First-principles data

Formula  Space group  Functional  Result
LaAgSbF  P4/nmm, #129  DFT (r2SCAN)  5s orbital population per Sb atom (occupied states) 1.5; normalized first moment of the occupied Sb 5s projected density of states about the VBM -9.75 eV; 5p orbital population per Sb atom (occupied states) 3.9; normalized first moment of the occupied Sb 5p projected density of states about the VBM -2.65 eV; 2p orbital population per F atom (occupied states) 5.5; normalized first moment of the occupied F 2p projected density of states about the VBM -7.48 eV
LiH2SI  Pmma, #51  r2SCAN+rVV10  1s orbital population per H atom (occupied states) 0.6; normalized first moment of the occupied H 1s projected density of states about the VBM -5.50 eV; 3p orbital population per S atom (occupied states) 4.5; 5p orbital population per I atom (occupied states) 5.7; normalized first moment of the occupied I 5p projected density of states about the VBM -0.85 eV
LaNi3Pd2  P6/mmm, #191  DFT (r2SCAN)  4d orbital population per Pd atom (occupied states) 9.3; centroid of the occupied Pd 4d PDOS (EF = 0) -3.32 eV
Na5Ce3Te8  R-3m, #166  r2SCAN+rVV10  5d orbital population per Ce atom (occupied states) 2.1; 4f orbital population per Ce atom (occupied states) 1.1; centroid of the occupied Ce 4f PDOS (EF = 0) -0.58 eV; 5s orbital population per Te atom (occupied states) 1.7; centroid of the occupied Te 5s PDOS (EF = 0) -10.05 eV; 5p orbital population per Te atom (occupied states) 4.7